Q: What does DFT-r2SCAN give for orthorhombic TiGeO4 (Pnc2)?
A: The volume is 10 Å³/atom.

Task: estimate the DFT-r2SCAN result for CaPd2H2 (Immm).
Answer: volume 13 Å³/atom